DFT results

formula	system	functional	remark	W 4f7/2 binding-energy shift excluding final-state relaxation, with the pre-adsorption surface work function added (reference: W bonded to 6 F in gas-phase WF₆) [eV]
pristine Co(0001)	W atom (in Cl4W; bonded to 4 Cl, and to 4 Co of the surface) of the adsorbed product of the step WCl5 → WCl4* + Cl*, coverage 1.19 per nm²	r2SCAN ΔSCF on r2SCAN+rVV10 geometries	not checked against measurements; the program warned about the relaxation's electronic state; the product may have lower forms; about the mean of a spin-split line; less sure for a transition metal in a compound	-4.26